stannite Cu2CdSnS4 in I-42m, #121 by hybrid DFT (HSE06) => calculated gap between filled and empty levels 1.104 eV
MnTe2S6 in C2/m, #12 by rVV10 => calculated gap between filled and empty levels 0.102 eV
In7P3As4 in Imm2, #44, As_In^{0} defect (site 2 of 4), 28-atom simulation cell by optPBE-vdW => calculated gap between filled and empty levels 0.029 eV
In3Ga5As7Sb in P1, Pb substituting for Ga (site 2 of 5), 1 in 10 by rVV10 => calculated gap between filled and empty levels 0.000 eV